We ran SevenNet-l3i5 (machine-learned potential) on MoFe₂Al [Fm3̄m] (on the lattice of CrFe2Al) and found that its shear modulus (Hill average) is 64.70 GPa, its Young's modulus (Hill average) is 180.7 GPa, its elastic constant C11 is 349.5 GPa, its elastic constant C12 is 261.2 GPa, its elastic constant C44 is 83.63 GPa and its Poisson's ratio (Hill average) is 0.396.
When Sn₂GeSi₅ [Cmm2] is calculated with PBEsol, the energy of formation is 0.1 eV/atom.
We ran PBE on LuAlO3 [R3c] and found that its mean electron mass is 0.38 m_e.
When ZrRu3C [Pm-3m] (+4.5% shear strain between [001] and [110]) is calculated with PET-OMAD-S (machine-learned potential), the energy relative to the unstrained cell is 12.58 meV/atom and the shear stress is 6.725 GPa.
When LiCoMnF₆ [P321] is calculated with PBE+U, the volume is 11 Å³/atom.
When GeSi₁₅ [Amm2] (+1.5% biaxial strain in the (010) plane) is calculated with Tersoff (force field), the energy relative to the unstrained cell is 5.336 meV/atom and the mean in-plane stress, positive in tension is 2.799 GPa.
When La₂YLuO₆ [Pm] (-0.8% biaxial strain in the (100) plane) is calculated with PET-OMat-S (machine-learned potential), the volume is 15 Å³/atom.
We ran PBE+D3(BJ) on Si₃C₂Ge [Pmm2] and found that its density of states within about 0.4 eV of the Fermi level is 0.136 states/eV per atom.
We ran r2SCAN on B2 MgLi [Pm3̄m] and found that its density of states within about 0.2 eV of the Fermi level is 0.385 states/eV per atom and its mean Fermi velocity is 9.623 10⁵ m/s.
When YGa₃N₄ [Pc] is calculated with GLLB-SC, the calculated smallest direct gap is 3.048 eV.
When K₄ZnPAs [R3m] is calculated with PBE, the bulk modulus is 16 GPa.
When PbVNAs [P3m1] is calculated with PET-OMat-S (machine-learned potential), the shear modulus (Hill average) is 9.54 GPa, the Young's modulus (Hill average) is 27.50 GPa, the elastic constant C11 is 150.2 GPa, the elastic constant C12 is 108.6 GPa, the elastic constant C13 is 39.16 GPa and the elastic constant C33 is 91.53 GPa.
We ran PBE on Ag2NiSn [F-43m] and found that its volume is 17 Å³/atom.
We ran PBEsol on Sc₂TaVAl₂As₂ [Pm] (at 1.5 GPa) and found that its lattice constant a is 5.202 Å, its lattice constant b is 3.748 Å, its lattice constant c is 6.757 Å, its density is 6.625 g/cm³, its mean distance to the nearest neighbour is 2.573 Å and its shortest distance from V to its first shell of neighbours is 2.605 Å.
We ran HSE06@PBE on BaSrNBr [R3m] and found that its calculated band gap is 2.6 eV.
When Al₂PAs [P4̄m2] is calculated with PET-MAD-S 1.6 (machine-learned potential), the volume is 22 Å³/atom.